Simulation summary

Calculations on an In atom (bonded to 5 O; to 6 O without the defect; 2.29 Å from the defect) at an O vacancy (charge 0; the missing O was bonded to 3 In; nearest metals In at 1.8 Å, In at 2.3 Å, In at 2.3 Å, Ga at 3.6 Å and Zn at 3.6 Å) in a-InGaZnO₄ at a low density of 5.53 g/cm³ with LAK on r²SCAN geometries (remark: such values missed their lab check, which had only other elements; a learned potential made the glass) yield a C_Q(¹¹⁵In) of 165 MHz.